Simulation summary

amorphous form of InGaZnO4, O atom (bonded to 1 In and 2 Ga; 3.40 Å from the defect) at interstitial H (charge +1; as a hydroxyl; nearest metals In at 2.3 Å, Ga at 2.4 Å, In at 2.5 Å, Ga at 2.6 Å and Ga at 2.9 Å) by r2SCAN meta-GGA (remark: not checked against measurements; a learned potential made the glass; without the cell's charged background, about 0.2 eV higher per unit of positive charge; with the core hole its sign may differ) → initial-state chemical shift of the O 1s binding energy from its mean in the defect-free film 0.46 eV, O 1s binding energy shift without final-state effects, relative to the same atom in the absence of the defect 0.22 eV